{"compound": "Rb3Au3Sb2", "space_group": "R-3m", "method": "r2SCAN+rVV10", "energy liberated on incorporation of O2 [eV per molecule]": 5.37, "relative mass taken up as O2 in the first step [%]": 2.2}